With r2SCAN, we obtain for a Ge dangling bond (backed by two Si and one Ge) with added OH near the interface of SiO2 on relaxed Si0.25Ge0.75(001) (distance from interface 1 into the Si₀.₂₅Ge₀.₇₅: 0.9 Å) (remark: one site in one model; this method missed its lab check) a r(O-H) at charge 0 of 0.963 angstrom, a harmonic O-H stretch frequency at charge 0 of 3794 1/cm, an O-H stretching-mode wavenumber including anharmonicity, charge state 0 of 3626 1/cm, a harmonic O–deuterium stretch wavenumber, q = 0 of 2762 1/cm and an O-D local vibrational mode (LVM) frequency with anharmonic correction, charge state 0 of 2672 1/cm. Calculations on an O vacancy with added 2 H near the interface of amorphous La2O3 on amorphous SiO2 (1.6 Å into the amorphous SiO2 from interface 1) with r2SCAN (remark: one site in one model; the passivant doesn't stay bonded at the defect; the defect moves or rebonds away from this site; its depth differs with its charge; this method missed its lab check) yield a r(O-H) at charge +4 of 0.987 angstrom, a harmonic O-H stretch frequency at charge +4 of 3273 1/cm, an O-H stretching-mode wavenumber including anharmonicity, charge state +4 of 2972 1/cm, a harmonic O–deuterium stretch wavenumber, q = +4 of 2383 1/cm and an O-D local vibrational mode (LVM) frequency with anharmonic correction, charge state +4 of 2224 1/cm.